- Al4Ir6VTa (space group I4/mmm): HSE N(E) within ~0.4 eV of EF 0.252 states/eV per atom, highest Γ-point phonon frequency of the simulation cell 406.5 cm⁻¹, E_mix (ref. TaIr3Al2 and VIr3Al2, both P4/mmm) -16.34 meV/atom
- LaYCu2In6 (space group Amm2): LDA N(E) within ~0.4 eV of EF 0.309 states/eV per atom
- ZrHfSb (space group C2/c): HSE03 N(E) within ~0.4 eV of EF 0.538 states/eV per atom, E_mix (ref. Zr2Sb and Hf2Sb, both I4/mmm) -3.047 meV/atom
- Ti6FeRuRh4 (space group I4/mmm): GGA-PBEsol N(E) within ~0.4 eV of EF 0.939 states/eV per atom, shear modulus (VRH average) 69.71 GPa, isotropic Young's modulus in the Voigt–Reuss–Hill (VRH) scheme 188.5 GPa, highest Γ-point phonon frequency of the simulation cell 300.5 cm⁻¹, E_mix (ref. Ti3FeRh2 and Ti3RuRh2, both P4/mmm) 4.244 meV/atom, Poisson's ratio from the Hill-averaged bulk and shear moduli 0.352
- ordered In0.5Ga0.5SbSeTe2 (space group Pm): r2SCAN+D3(BJ) N(E) within ~0.4 eV of EF 0.208 states/eV per atom
- Ni10AuAg (space group C2/m): GGA-PBEsol N(E) within ~0.4 eV of EF 1.514 states/eV per atom, spin polarisation in the vicinity of the Fermi level -60.19 %, shear modulus (VRH average) 83.36 GPa, isotropic Young's modulus in the Voigt–Reuss–Hill (VRH) scheme 220.7 GPa, highest Γ-point phonon frequency of the simulation cell 290.7 cm⁻¹, largest on-site spin moment 0.592 μB
- Co2LaBSi (space group I4mm): SOGGA N(E) within ~0.4 eV of EF 0.541 states/eV per atom
- Ti3WO8 (space group Immm): PBEsol+SOC N(E) within ~0.4 eV of EF 0.521 states/eV per atom, largest on-site spin moment 0.382 μB, maximum on-site orbital magnetic moment (absolute value) 0.084 μB
- rock-salt titanium nitride (space group Fm-3m): TASK N(E) within ~0.4 eV of EF 0.396 states/eV per atom
- ordered V2Te0.5Se0.5 (space group Imma): LDA N(E) within ~0.4 eV of EF 0.839 states/eV per atom, E_mix (ref. V2Se and V2Te, both P4/nmm) -4.737 meV/atom
- ScZrN2 (space group C2/m): vdW-DF3-opt2 N(E) within ~0.4 eV of EF 0.229 states/eV per atom
- Ti3C2P (space group P6_3/mmc): LDA N(E) within ~0.4 eV of EF 0.395 states/eV per atom
- Y4HfZrN6 (space group C2/m), -2.4% biaxial strain in the (001) plane: GGA-PBEsol N(E) within ~0.4 eV of EF 0.183 states/eV per atom, elastic strain energy 21.79 meV/atom, average in-plane normal stress (+ tensile, − compressive) -11.36 GPa
- antiperovskite Sc3InC (space group Pm-3m): WC N(E) within ~0.4 eV of EF 0.330 states/eV per atom
- Ta4P4Te3Se (space group C2): SG4 N(E) within ~0.4 eV of EF 0.450 states/eV per atom, E_mix (ref. TaPSe and TaPTe, both Immm) 15.80 meV/atom
- omega-titanium: HSE N(E) within ~0.4 eV of EF 0.638 states/eV per atom
- Ba2Cl5 (space group Ibam): SOGGA N(E) within ~0.4 eV of EF 0.203 states/eV per atom
- NbIr3 (space group R-3m): r²SCAN N(E) within ~0.4 eV of EF 0.392 states/eV per atom, shear modulus (VRH average) 224.5 GPa, isotropic Young's modulus in the Voigt–Reuss–Hill (VRH) scheme 552.3 GPa, c11 665.4 GPa, c12 193.8 GPa, c13 164.1 GPa
- ordered CaCuSb0.25As0.75 (space group I4mm): r2SCAN+D4 N(E) within ~0.4 eV of EF 0.085 states/eV per atom
- Al2In2N3As (space group Cm): GGA-PBEsol N(E) within ~0.4 eV of EF 0.153 states/eV per atom, highest Γ-point phonon frequency of the simulation cell 613.3 cm⁻¹
- VNi2Si3 (space group P-4m2): r2SCAN+rVV10 N(E) within ~0.4 eV of EF 0.587 states/eV per atom
- Pd5Hf (space group P2/m): LDA (VWN) N(E) within ~0.4 eV of EF 0.560 states/eV per atom
- Hg2Mn5S6Se (space group Imm2): GGA-PBEsol (remark: not the ground state) N(E) within ~0.4 eV of EF 0.351 states/eV per atom, spin polarisation in the vicinity of the Fermi level -27.41 %, largest on-site spin moment 4.229 μB
- ordered Ba0.5Sr0.5PtNi (space group Imm2): LDA N(E) within ~0.4 eV of EF 0.653 states/eV per atom
- GaIn2Ru6Nb3 (space group Immm): r2SCAN+SOC N(E) within ~0.4 eV of EF 0.195 states/eV per atom, E_mix (ref. NbRu2Ga and NbRu2In, both Fm-3m) 7.559 meV/atom
- Sr5CaMg2Ag4 (space group I4/mmm): PBEsol+SOC N(E) within ~0.4 eV of EF 0.762 states/eV per atom
- Al3MgBa (space group F222): OFR2 N(E) within ~0.4 eV of EF 0.367 states/eV per atom
- Ta2Ru (space group Fmmm): r²SCAN N(E) within ~0.4 eV of EF 0.771 states/eV per atom
- A15 Nb3Te: GGA-PBEsol N(E) within ~0.4 eV of EF 0.529 states/eV per atom
- dititanium carbide (Ti2C) (space group Fd-3m): SCAN N(E) within ~0.4 eV of EF 0.493 states/eV per atom
- RhB (space group I4/mmm): r2SCAN+SOC N(E) within ~0.4 eV of EF 0.393 states/eV per atom
- AlV3Nb2 (space group R-3m): r²SCAN N(E) within ~0.4 eV of EF 1.050 states/eV per atom